Calculated properties

## In₂La₃ in Immm
SG4 results
elastic Debye temperature: 190.7 K

## AgSrO₂ in P4/mmm
r2SCAN meta-GGA results
elastic Debye temperature: 387.5 K

## NiPd5GeSi2 in Amm2
DFT (PBEsol) results
elastic Debye temperature: 318.7 K

## PdRb₂F₂Cl₂ in Pmm2
DFT (PBEsol) results
elastic Debye temperature: 178.6 K

## YSi₂NbO₈ in I-4m2
DFT (PBEsol) results
elastic Debye temperature: 676.4 K

## Mn₂V in I4/mmm
DFT (PBEsol) results
elastic Debye temperature: 582.1 K

## CaCoS2O8 in C2/m
DFT (PBEsol) results
elastic Debye temperature: 461.2 K

## KRbMg2As2 in P4mm
DFT (PBEsol) results
elastic Debye temperature: 255.7 K

## Ti2TaNbC4 in Pmm2
DFT (PBEsol) results
elastic Debye temperature: 774.9 K

## Mg₅STe₄ in I-4
DFT (PBEsol) results
elastic Debye temperature: 201.0 K

## ZnCdMg₂Se₄ in I-42m
HSE06 hybrid DFT results
elastic Debye temperature: 238.7 K

## CuCo₂Mg₃ in Cmmm
HSE06 hybrid DFT results
elastic Debye temperature: 483.4 K

## CaSrOTe in P6₃mc
HSE06 hybrid DFT results
elastic Debye temperature: 232.3 K

## AgSr₄As in P2/m
HSE06+D3(BJ) results
elastic Debye temperature: 139.5 K

## AlGa₂BSb₄ in P3m1
DFT (PBEsol) results
elastic Debye temperature: 281.7 K

## Li₂RbCs₃P₂ in Pm
DFT (PBEsol) results
elastic Debye temperature: 137.4 K